Calculated properties

## C3H7ClN6 (C2/m, no. 12)
r2SCAN+rVV10 results
number of electrons in occupied 3p states per Cl atom: 5.7
occupied Cl 3p band center relative to the valence band maximum: -0.67 eV